First-principles data

Ba2Cu2STeSe [No. 8], +2% biaxial strain in (001), no Poisson relaxation by DFT-r2SCAN (remark: without LO-TO splitting) → top optical phonon 240 cm⁻¹